First-principles data

compound & space group & theory & result \\
\hline
ordered Rb₀.₂K₀.₈H & C2/m, #12 & DFT (r2SCAN) & mean Bader charge on rubidium atoms 0.77 e; mean Bader charge on potassium atoms 0.79 e; mean Bader charge on hydrogen atoms -0.78 e \\
SrAl₂SnS₆ & C2/c, #15 & r2SCAN+rVV10 & mean Bader charge on strontium atoms 1.56 e; mean Bader charge on aluminum atoms 2.36 e; mean Bader charge on tin atoms 1.70 e; mean Bader charge on sulfur atoms -1.33 e \\